Calculated properties

Formula  Case  Theory  Remark  Transition level above valence band of 4H-SiC (+2/+1) [eV]
O vacancy near the SiO2 interface on the polar faces of 4H-SiC (model 3)  0.8 Å into a-SiO2 from interface 1, SiO2/4H-SiC(0001) (Si face)  HISS  one site in one model; a metastable level in HSE06; the same calculation in HSE06 missed its lab check  0.92